Y2GeAs, (010) film, about 11 Å thick (on the ordered crystal's own axes), with Sc for the outermost Y; optB86b-vdW; E_vac − EF 4.55 eV
Zr2InAl [P4/mmm], (110) surface, 8.6 Å film; HSE06; DOS near EF (about ±0.2 eV) 0.637 states/eV per atom